## N dangling bond (backed by two Si) with S in place of the N near the interface of Si$_3$N$_4$ on the polar faces of GaN, interface 1, GaN (0001) (Ga face)/amorphous Si$_3$N$_4$, d = 2.7 Å into the Si$_3$N$_4$
TASK results
remark: one site in one model; shallow levels aren't counted
stable charge with the Fermi level at the VBM of GaN: 2 e
stable charge with the Fermi level at the CBM of GaN: 0.00 e